Calculated properties

* Cr5Si3 in I4/mcm: PBE0 formation energy -0.02 eV/atom [measured: formation enthalpy = -211.3 kJ/mol, or -0.2737 eV/atom (tetragonal, 298 K)]
* YAB (YAl3B4O12): HSEsol formation energy -3.05 eV/atom